Computed values

Task: estimate the DFT-r2SCAN result for Ti₂Ag₂In (I4/mmm).
Answer: flat-surface absorptance averaged over the solar spectrum 43 %, plasmonic quality factor −ε_1/ε_2 at 300 nm 0.00, R(300 nm) 38 %, daylight transmittance at a film thickness of 10 nm 27 %, reflectance difference between polarizations at 300 nm 4 points and median-to-maximum ratio of the plasma frequencies along the three principal axes 1

Task: estimate the r2SCAN+rVV10 result for Cu3Au-type PtCu₃.
Answer: flat-surface absorptance averaged over the solar spectrum 32 %

Q: What does r2SCAN+rVV10 give for SrPtBi (P6̄m2)?
A: The flat-surface absorptance averaged over the solar spectrum is 51 % and the mean absorption cross section per unit volume of a small sphere in water at wavelengths from 400 to 700 nm is 14.8 μm² per μm³.

Task: estimate the DFT-r2SCAN result for Ni3GaC (Pm-3m).
Answer: flat-surface absorptance averaged over the solar spectrum 51 %, plasmonic quality factor −ε_1/ε_2 at 532 nm 0.00, R(532 nm) 37 %, daylight transmittance at a film thickness of 10 nm 42 % and reflectance difference between polarizations at 532 nm 0 points

Q: What does DFT-r2SCAN give for MgHgIn (I4mm)?
A: The flat-surface absorptance averaged over the solar spectrum is 11 %, the plasmonic quality factor −ε_1/ε_2 at 250 nm is 3.42, the R(250 nm) is 81 %, the daylight transmittance at a film thickness of 10 nm is 19 % and the reflectance difference between polarizations at 250 nm is 0 points.

Q: What does r2SCAN+rVV10 give for HfTiInC (P6₃mc)?
A: The flat-surface absorptance averaged over the solar spectrum is 48 %, the plasmonic quality factor −ε_1/ε_2 at 633 nm is 0.00, the R(633 nm) is 50 % and the reflectance difference between polarizations at 633 nm is 5 points.

Task: estimate the r2SCAN+rVV10 result for SrIn₂C₄ (P6/mmm).
Answer: flat-surface absorptance averaged over the solar spectrum 50 %, plasmonic quality factor −ε_1/ε_2 at 633 nm 0.00, R(633 nm) 42 %, daylight transmittance at a film thickness of 10 nm 23 %, reflectance difference between polarizations at 633 nm 15 points and median-to-maximum ratio of the plasma frequencies along the three principal axes 1

Q: What does DFT-r2SCAN give for Nb₂Sb₂S₄F (R3̄m)?
A: The flat-surface absorptance averaged over the solar spectrum is 48 %, the plasmonic quality factor −ε_1/ε_2 at 633 nm is 0.00, the R(633 nm) is 42 % and the daylight transmittance at a film thickness of 10 nm is 46 %.

Task: estimate the r2SCAN+rVV10 result for KMg₂InP (P4/nmm).
Answer: flat-surface absorptance averaged over the solar spectrum 53 %, plasmonic quality factor −ε_1/ε_2 at 633 nm 0.00, R(633 nm) 44 %, daylight transmittance at a film thickness of 10 nm 36 % and reflectance difference between polarizations at 633 nm 3 points

Task: estimate the DFT-r2SCAN result for RuZnSn₄ (I4/mcm).
Answer: flat-surface absorptance averaged over the solar spectrum 42 %, plasmonic quality factor −ε_1/ε_2 at 633 nm 0.00, R(633 nm) 59 %, daylight transmittance at a film thickness of 10 nm 12 %, reflectance difference between polarizations at 633 nm 9 points and imaginary part of the interband dielectric function averaged over 800–2500 nm 26.2

Task: estimate the DFT-r2SCAN result for LuSeS₂ (Cmcm).
Answer: flat-surface absorptance averaged over the solar spectrum 36 %, plasmonic quality factor −ε_1/ε_2 at 633 nm 3.32, R(633 nm) 68 % and daylight transmittance at a film thickness of 10 nm 73 %

Task: estimate the DFT-r2SCAN result for SrTl₂Sn (P4/mmm).
Answer: flat-surface absorptance averaged over the solar spectrum 20 %, plasmonic quality factor −ε_1/ε_2 at 532 nm 1.46, R(532 nm) 77 %, daylight transmittance at a film thickness of 10 nm 27 % and reflectance difference between polarizations at 532 nm 3 points

Q: What does DFT-r2SCAN give for YMgPd₂ (Fm3̄m)?
A: The flat-surface absorptance averaged over the solar spectrum is 28 %, the plasmonic quality factor −ε_1/ε_2 at 633 nm is 0.98, the R(633 nm) is 58 %, the daylight transmittance at a film thickness of 10 nm is 53 %, the reflectance difference between polarizations at 633 nm is 0 points and the median-to-maximum ratio of the plasma frequencies along the three principal axes is 1.

Task: estimate the DFT-r2SCAN result for Ca₄Pt₃ (P4/mmm).
Answer: flat-surface absorptance averaged over the solar spectrum 35 %, plasmonic quality factor −ε_1/ε_2 at 633 nm 1.08, R(633 nm) 72 % and daylight transmittance at a film thickness of 10 nm 42 %

Q: What does DFT-r2SCAN give for In₆PbTe₂ (I4mm)?
A: The flat-surface absorptance averaged over the solar spectrum is 31 %, the plasmonic quality factor −ε_1/ε_2 at 350 nm is 0.89, the R(350 nm) is 63 %, the daylight transmittance at a film thickness of 10 nm is 20 %, the reflectance difference between polarizations at 350 nm is 13 points and the median-to-maximum ratio of the plasma frequencies along the three principal axes is 1.

Q: What does DFT-r2SCAN give for PdInPb (F4̄3m)?
A: The flat-surface absorptance averaged over the solar spectrum is 26 %, the plasmonic quality factor −ε_1/ε_2 at 800 nm is 0.10, the R(800 nm) is 61 % and the daylight transmittance at a film thickness of 10 nm is 19 %.

Task: estimate the DFT-r2SCAN result for Au₃Cd₅ (I4/mcm).
Answer: flat-surface absorptance averaged over the solar spectrum 20 %, plasmonic quality factor −ε_1/ε_2 at 633 nm 1.33, R(633 nm) 82 %, daylight transmittance at a film thickness of 10 nm 17 %, reflectance difference between polarizations at 633 nm 2 points and median-to-maximum ratio of the plasma frequencies along the three principal axes 0.99

Task: estimate the r2SCAN+rVV10 result for LuPdZn (Pnma).
Answer: flat-surface absorptance averaged over the solar spectrum 37 %, plasmonic quality factor −ε_1/ε_2 at 633 nm 0.35, R(633 nm) 63 %, daylight transmittance at a film thickness of 10 nm 28 % and reflectance difference between polarizations at 633 nm 15 points

Task: estimate the DFT-r2SCAN result for BaCd₅Zn₂ (Immm).
Answer: flat-surface absorptance averaged over the solar spectrum 30 %, plasmonic quality factor −ε_1/ε_2 at 532 nm 0.69, R(532 nm) 66 %, daylight transmittance at a film thickness of 10 nm 25 % and reflectance difference between polarizations at 532 nm 12 points

Q: What does DFT-r2SCAN give for CaPdIn₄ (Cmcm)?
A: The flat-surface absorptance averaged over the solar spectrum is 29 %, the plasmonic quality factor −ε_1/ε_2 at 633 nm is 0.67, the R(633 nm) is 71 % and the daylight transmittance at a film thickness of 10 nm is 21 %.

Q: What does r2SCAN+rVV10 give for Ca₂ZnSiI (R3m)?
A: The flat-surface absorptance averaged over the solar spectrum is 66 %, the plasmonic quality factor −ε_1/ε_2 at 633 nm is 0.00 and the R(633 nm) is 33 %.

Q: What does DFT-r2SCAN give for ScAl₂B₆ (P6/mmm)?
A: The flat-surface absorptance averaged over the solar spectrum is 45 %, the plasmonic quality factor −ε_1/ε_2 at 555 nm is 0.00, the R(555 nm) is 48 %, the daylight transmittance at a film thickness of 10 nm is 35 %, the reflectance difference between polarizations at 555 nm is 13 points and the median-to-maximum ratio of the plasma frequencies along the three principal axes is 0.50.

Q: What does DFT-r2SCAN give for Pt4Al4Si3 (P-43m)?
A: The flat-surface absorptance averaged over the solar spectrum is 31 %, the plasmonic quality factor −ε_1/ε_2 at 532 nm is 1.10, the R(532 nm) is 70 %, the daylight transmittance at a film thickness of 10 nm is 30 % and the reflectance difference between polarizations at 532 nm is 0 points.

Q: What does r2SCAN+rVV10 give for Cd₆As (P4/mmm)?
A: The flat-surface absorptance averaged over the solar spectrum is 23 %, the plasmonic quality factor −ε_1/ε_2 at 633 nm is 0.83, the R(633 nm) is 70 %, the daylight transmittance at a film thickness of 10 nm is 21 %, the reflectance difference between polarizations at 633 nm is 20 points and the imaginary part of the interband dielectric function averaged over 800–2500 nm is 48.1.